Calculated properties

With PBEsol, we obtain for an Al self-interstitial in cubic PdAl (space group P213, no. 198) (remark: the same calculation in r2SCAN missed its lab check on diffusion in compounds; its lowest form is Al on Pd's site plus Pd interstitial) a saddle-point energy relative to the unreconstructed defect of 0.11 eV.